Calculated properties

gaseous MnO3Cl⁺, doublet, rearranged, cation of: chlorotrioxomanganese by ωB97X-D3(BJ) -> shortest Mn–O distance 1.482 Å, Mn–Cl separation 2.017 Å